With PBEsol, we obtain for Mo10Ta (100) [C2/m] (11.2-Å-thick slab) a surface energy per unit area of 3.60 J/m^2.

With HSE06, we obtain for ZnTi5Sb2 (101) [I4/mcm] (6.9-Å-thick slab) (remark: doubtful: it includes the strain energy of another functional's geometry) a surface energy per unit area of 1.68 J/m^2.

With HSE06, we obtain for Cs2SiH2F4 (010) [C2/m] (8.8-Å-thick slab) (remark: doubtful: it includes the strain energy of another functional's geometry) a surface energy per unit area of 0.37 J/m^2.

Calculations on C40 niobium disilicide (0001) (13.1-Å-thick slab) with r2SCAN yield a surface energy per unit area of 2.40 J/m^2.

With HSE06, we obtain for PdMnYSi2 (100) [I-4m2] (8.0-Å-thick slab) (remark: doubtful: it includes the strain energy of another functional's geometry) a surface energy per unit area of 0.33 J/m^2.

With HSEsol, we obtain for the (001) surface of YAgSe2 [P-421m] (12.8 Å film) (remark: doubtful: it includes the strain energy of another functional's geometry) a surface energy per unit area of 0.51 J/m^2.

Calculations on In5PAs4 (100) [I4/mmm] (6.0-Å-thick slab) with WC (remark: doubtful: it includes the strain energy of another functional's geometry) yield a surface energy per unit area of 0.77 J/m^2.

With HSE06, we obtain for Au2La3Si4 (110) [C2/m] (7.9-Å-thick slab) (remark: doubtful: it includes the strain energy of another functional's geometry) a surface energy per unit area of 1.10 J/m^2.

With MS1, we obtain for SnScO2 (11-20) [R-3m] (9.6-Å-thick slab) (remark: doubtful: it includes the strain energy of another functional's geometry) a surface energy per unit area of 1.17 J/m^2.

Calculations on a (010) slab of SrWO4 (strontium tungstate) [P2/c] (17.3-Å-thick slab) with LDA (remark: doubtful: it includes the strain energy of another functional's geometry) yield a surface energy per unit area of 0.79 J/m^2.

Calculations on Ag3Pd2Mg4 (10-10) [P-3m1] (3.9-Å-thick slab) with MACE-MPA-0 (machine-learned potential) yield a surface energy per unit area of 0.97 J/m^2.

Calculations on the (010) surface of BaC2 [C2/c] (9.4 Å film) with optB88-vdW (remark: doubtful: it includes the strain energy of another functional's geometry) yield a surface energy per unit area of 0.82 J/m^2.

With SevenNet-0 (machine-learned potential), we obtain for Ga2V3TaC2 (11-20) [P3m1] (7.4-Å-thick slab) a surface energy per unit area of 2.30 J/m^2.

With BEEF-vdW, we obtain for Ga3Rh2RuSc3 (10-10) [P-62m] (12.6-Å-thick slab) (remark: doubtful: it includes the strain energy of another functional's geometry) a surface energy per unit area of 1.59 J/m^2.

With SevenNet-0 (machine-learned potential), we obtain for CoMn8 (100) [I4/mmm] (11.0-Å-thick slab) a surface energy per unit area of 2.52 J/m^2.

Calculations on the (010) surface of La3Zn2Sn2 [Immm] (9.0 Å film) with r2SCAN+SOC (remark: doubtful: it includes the strain energy of another functional's geometry) yield a surface energy per unit area of 1.12 J/m^2.

With PET-OMAD-S (machine-learned potential), we obtain for W5Ta4 (101) [I4/mmm] (12.1-Å-thick slab) a surface energy per unit area of 3.46 J/m^2.

Calculations on SnCuAg2Se4 (100) [I-42m] (5.7-Å-thick slab) with r2SCAN+D3(BJ) yield a surface energy per unit area of 0.69 J/m^2.

With SevenNet-0 (machine-learned potential), we obtain for the (001) surface of CaGa2Al [Pnma] (16.7 Å film) a surface energy per unit area of 0.57 J/m^2.

With PBEsol, we obtain for the (001) surface of Ti2ZnN [Cmcm] (6.2 Å film) a surface energy per unit area of 1.89 J/m^2.

Calculations on the (100) surface of Hf3Al2 [P42/mnm] (11.2 Å film) with PBEsol yield a surface energy per unit area of 2.15 J/m^2.

With PET-MAD-S 1.6 (machine-learned potential), we obtain for SnSc4C2Se (11-20) [P-6m2] (8.5-Å-thick slab) a surface energy per unit area of 1.57 J/m^2.

Calculations on NiPt3Ta (001) [C2/c] (4.4-Å-thick slab) with PBEsol yield a surface energy per unit area of 2.15 J/m^2.

With HSE06, we obtain for the (110) surface of HfTiPdCu [P4mm] (6.8 Å film) (remark: doubtful: it includes the strain energy of another functional's geometry) a surface energy per unit area of 1.80 J/m^2.